Calculated properties

We ran MACE-MPA-0 (machine-learned potential) on LaZnGe (P6/mmm) and found that its ΔE_f is -0.5 eV/atom. When TiW3B4 (Pmm2, orthorhombic) is calculated with rev-vdW-DF2 (remark: doubtful: it includes the strain energy of another functional's geometry), the ΔE_f is -0.6 eV/atom. When VNb3 (Fm-3m, cubic) is calculated with MACE-MPA-0 (machine-learned potential), the ΔE_f is 0.0 eV/atom. We ran r²SCAN on PdNiO2 (R-3m, rhombohedral) and found that its ΔE_f is -0.8 eV/atom. We ran OFR2 on Rh2CuInB (P4/mmm, tetragonal) and found that its ΔE_f is -0.3 eV/atom. When K3AuSe2 (R-3c, rhombohedral) is calculated with r²SCAN, the ΔE_f is -1.1 eV/atom. When Cd4S3Te (Amm2) is calculated with OFR2, the ΔE_f is -0.6 eV/atom. We ran TPSS on Li3SO4F (P-43m, cubic) and found that its ΔE_f is -2.0 eV/atom.